Computed values

## Zr substituting for Ni at the Σ9 (221)[1-10] symmetric tilt grain boundary in CsCl-type NiAl, 1 Zr per 0.25 nm² of GB, tension ⊥ GB, 0 K, fixed lateral cell, 56-site bicrystal, min. lateral size 4.0 Å, GB–GB distance 14 Å, ε = 0 at the clean bicrystal's length
r²SCAN results
remark: a lower structure of the boundary may exist
distance between the Al-Ni neighbours that the load stretches most (at 0% strain): 2.61 Å
maximum void radius under 0% tensile strain, atomic radii not subtracted: 2.0 Å
maximum void radius under 18% tensile strain, atomic radii not subtracted: 2.6 Å
largest lateral slip between neighbouring atoms (at 18% strain): 0.5 Å